Simulation summary

## NaNpWO$_4$(SO$_4$) (space group C2)
r2SCAN meta-GGA results
abs(m$_{spin}$) on Np (SOC): 3.32 Bohr magnetons

## VZnAl2 (space group P4/mmm)
r2SCAN meta-GGA results
ρλ along the worst axis: 22.8 ×10⁻¹⁶ Ω m²

## Np$_2$ClF$_6$ (space group Immm)
r2SCAN meta-GGA results
Fermi-level DOS including spin-orbit effects: 0.70 per eV per atom

## Sc$_{12}$In$_3$Sn (space group P4/mmm)
r2SCAN meta-GGA results
volume per atom: 23 Å³ per atom

## Ti$_3$Mo$_2$Zn (space group Cmmm)
r2SCAN meta-GGA results
average QTAIM atomic volume of Ti: 10.8 Å^3
average QTAIM atomic volume of Mo: 21.3 Å^3
average QTAIM atomic volume of Zn: 18.3 Å^3

## VRh6Ge (space group P4/mmm)
r2SCAN meta-GGA results
average QTAIM atomic volume of V: 9.0 Å^3
average QTAIM atomic volume of Rh: 14.6 Å^3
average QTAIM atomic volume of Ge: 12.3 Å^3

## KTaTeO$_6$ (space group P$\bar{3}$1c)
r2SCAN meta-GGA results
K 3p electron count per atom (filled states): 6.0
VBM-referenced center of mass of the occupied K 3p partial DOS: -10.11 eV
Ta 5d electron count per atom (filled states): 2.3
VBM-referenced center of mass of the occupied Ta 5d partial DOS: -3.16 eV
Te 5s electron count per atom (filled states): 0.7
VBM-referenced center of mass of the occupied Te 5s partial DOS: -8.66 eV

## CsHgCl$_3$ (space group P3$_2$)
r²SCAN+rVV10 shifted to the HSE06 gap results
n(0): 1.90
high-frequency relative permittivity: 3.61
index of refraction n for 589 nm light: 1.98
zero-frequency electronic birefringence Δn(0): 0.002
birefringence at 589 nm: 0.003
direct absorption edge (α = 1 μm⁻¹): 2.75 eV
experiment: CsHgCl3 (phase not stated): refractive index = 1.792, size of the birefringence = 0.002 (at 589 nm)

## TlEu$_2$Br$_6$ (space group P$\bar{3}$1m)
r²SCAN+rVV10 results
net magnetization: 0.45 T
spin polarization P at the Fermi energy: 100 %

## YVRh2Sb2 (space group Pmn21)
r2SCAN meta-GGA results
theoretical min. direct gap: 0.86 eV
theoretical E$_g$^SOC: 0.47 eV

## C5H9LiO2 (space group P21/c)
r²SCAN+rVV10 results
m$_e$*[010]: 2.3 m₀
c-axis electron effective mass: 3.8 m₀

## Sc8Ti (space group I4/mmm)
r2SCAN meta-GGA results
volume per atom: 24 Å³ per atom